First-principles data

Ni₂Pd₆Zn in Fmmm, #69 by DFT (r2SCAN) -> avg. Bader vol. (Ni) 10.8 Å³, avg. Bader vol. (Pd) 15.4 Å³, avg. Bader vol. (Zn) 10.4 Å³
Ca₃Au₈Bi in R3m, #160 by DFT (r2SCAN) -> energy width ΔE of the hyperbolic window 0.00 eV, average interband dielectric loss factor ε″ over the 800–2500 nm band 55
CaSF in I4/mmm, #139 by DFT (r2SCAN) -> C11 128 GPa, C12 38.1 GPa, C13 31.2 GPa, C33 140 GPa, C44 5.1 GPa, C66 40.7 GPa
Gd₆NpO₁₂ in R-3, #148 by r²SCAN+U -> neptunium 5f occupation number per atom 3.5, centroid of the occupied Np 5f PDOS (E_VBM = 0) -1.60 eV, oxygen 2p occupation number per atom 4.8, centroid of the occupied O 2p PDOS (E_VBM = 0) -1.92 eV
KCrP4O12 in C2/m by r²SCAN+U -> average partial charge on potassium by Bader partitioning 0.91 e, average partial charge on chromium by Bader partitioning 2.02 e, average partial charge on phosphorus by Bader partitioning 3.88 e, average partial charge on oxygen by Bader partitioning -1.54 e
MoN2F5 in Immm by r²SCAN+U+rVV10 -> hydrostatic pressure coefficient of the energy gap -80.8 meV/GPa, calculated derivative of the band gap with respect to ln V 0.79 eV, calculated logarithmic volume derivative of the minimum direct bandgap 0.08 eV, d ln M/d ln V 0.02, bulk modulus of elasticity 9.8 GPa
CaPdF₆ in P-31c, #163 by DFT (r2SCAN) -> C11 35.8 GPa, C12 13.5 GPa, C13 21.5 GPa, C33 58.9 GPa, C44 27.0 GPa, C15 -10.2 GPa
Y₂Cu₂In₃ in C2/m, #12 by DFT (r2SCAN) -> C44 59.6 GPa, C55 43.3 GPa, C66 49.9 GPa, C15 2.9 GPa, C25 -0.3 GPa, C35 3.7 GPa
BaSrAsBr in R3m, #160 by r²SCAN+rVV10 -> Sr NQCC (absolute value) 30.3 MHz, frequency of the uppermost Sr NQR line 5.05 MHz, arsenic electric field gradient (V_zz) 3.61 ×10²¹ V/m², arsenic electric field gradient (EFG) asymmetry parameter 0.00, As NQCC (absolute value) 27.1 MHz, frequency of the uppermost As NQR line 13.6 MHz
Th3In5 in Cmcm by DFT (r2SCAN) -> energy width ΔE of the hyperbolic window 0.00 eV, average interband dielectric loss factor ε″ over the 800–2500 nm band 42
Mg6MnSe8 in Fm-3m by DFT (r2SCAN) -> magnesium electric field gradient (V_zz) 0.183 ×10²¹ V/m², magnesium electric field gradient (EFG) asymmetry parameter 0.40, Mg NQCC (absolute value) 0.881 MHz, frequency of the uppermost Mg NQR line 0.257 MHz, manganese electric field gradient (V_zz) 0.016 ×10²¹ V/m², manganese electric field gradient (EFG) asymmetry parameter 0.00
Hf₅Ir₃ in P6₃/mcm, #193 by DFT (r2SCAN) -> real part of the dielectric constant at a wavelength of 633 nm 2.6, absorptive part ε_2 of the complex permittivity for 633 nm light 29